First-principles data

rev-vdW-DF2 predicts that atomic H adsorbed on Rh(111) precovered with 12.7 H per nm² (1.57 nm² cell) (remark: this method missed its lab check on clean surfaces; the clean surface's cell may differ in width) has a change in adsorption energy from the clean surface (positive if weaker) of 0.06 eV.

RPBE//rev-vdW-DF2 predicts that Ru(chd) adsorbed on Ru(0001) precovered with 7.5 CO per nm² (1.59 nm² cell, chd: 1,3-cyclohexadiene) (remark: the same calculation in rev-vdW-DF2 missed its lab check on clean surfaces; the clean surface's cell may differ in width) has a change in adsorption energy from the clean surface (positive if weaker) of 1.10 eV.